Simulation summary

| compound | system | method | remark | ionization energy [eV] |
|---|---|---|---|---|
| ordered InSe0.5S0.5 | sheet, strained +1% along both in-plane axes | optB88-vdW | doubtful | 6.15 |